We ran GGA-PBEsol on Mn diffusion along the coincidence interface of Cu(001) with TiN(001) (13:9 supercell match, relative rotation 33.7°, with the strain (1.5% and 1.5%) applied to TiN) (remark: the same calculation in r2SCAN missed its lab check; an idealized interface; may depend on the cell's width) and found that its migration barrier of the Mn_Cu–V_Cu complex in the [110] direction is 1.47 eV, its migration barrier of the Mn_Cu–V_Cu complex in the [-110] direction is 1.47 eV, its Mn interstitial/interstitialcy migration energy, [110] direction is 1.36 eV and its Mn interstitial/interstitialcy migration energy, [-110] direction is 1.36 eV.